Simulation summary

compound & symmetry & case & method & remark & substitution energy [eV] \\
\hline
Nb2MoSe2Te4 & P3m1, no. 156 & Cl substitutional on Se (site 1 of 2), on 1 of 8 sublattice sites & r²SCAN & doubtful: it includes the strain energy of another functional's geometry & 0.41 \\